crystal & case & method & mean distance to the closest neighbouring atom [Å] & height difference Δz between the highest and lowest atoms [Å] & distance from a substituted site to the nearest host atom in the film [Å] \\
\hline
AgIn5 & (010)-oriented film, thickness ~13 Å, Cd replacing the outermost In atoms & GGA-PBEsol & 3.065 & 10.98 & 3.013 \\